r²SCAN+rVV10 gives CoPd3Se8 [C2/m, No. 12] a monolayer thickness excluding van der Waals radii of 2.80 Å, a relaxation strain of the exfoliated layer of -3.5 %, a center-to-center distance between adjacent layers in the bulk of 4.95 Å and a distance of closest approach between atoms of different layers of 3.13 Å.

r²SCAN+rVV10 predicts that tantalum(IV) telluride [R3m, No. 160] has a monolayer thickness excluding van der Waals radii of 3.66 Å, a relaxation strain of the exfoliated layer of 0.0 %, a center-to-center distance between adjacent layers in the bulk of 7.03 Å and a distance of closest approach between atoms of different layers of 3.99 Å.

r²SCAN+rVV10 predicts that PdV2Te6 [C2/m] has a monolayer thickness excluding van der Waals radii of 4.15 Å, a center-to-center distance between adjacent layers in the bulk of 6.63 Å and a distance of closest approach between atoms of different layers of 3.75 Å.

r²SCAN+rVV10 gives Ge2Te3 [R-3m, No. 166] a monolayer thickness excluding van der Waals radii of 6.88 Å, a relaxation strain of the exfoliated layer of -0.3 %, a center-to-center distance between adjacent layers in the bulk of 10.09 Å and a distance of closest approach between atoms of different layers of 3.93 Å.

r²SCAN+rVV10 gives La6Co2Rh [P-31m, No. 162] a monolayer thickness excluding van der Waals radii of 2.85 Å, a relaxation strain of the exfoliated layer of 1.3 %, a center-to-center distance between adjacent layers in the bulk of 6.53 Å and a distance of closest approach between atoms of different layers of 4.19 Å.

r²SCAN+rVV10 predicts that Bi2TeSeI2 [Pm] has a monolayer thickness excluding van der Waals radii of 3.95 Å, a center-to-center distance between adjacent layers in the bulk of 6.88 Å and a distance of closest approach between atoms of different layers of 3.95 Å.

r²SCAN+rVV10 predicts that LuSeI [Pmmn, No. 59] has a monolayer thickness excluding van der Waals radii of 6.51 Å, a center-to-center distance between adjacent layers in the bulk of 8.80 Å and a distance of closest approach between atoms of different layers of 4.17 Å.

r²SCAN+rVV10 predicts that PtAsS4 [C2/m, No. 12] has a monolayer thickness excluding van der Waals radii of 2.79 Å, a center-to-center distance between adjacent layers in the bulk of 5.71 Å and a distance of closest approach between atoms of different layers of 3.55 Å.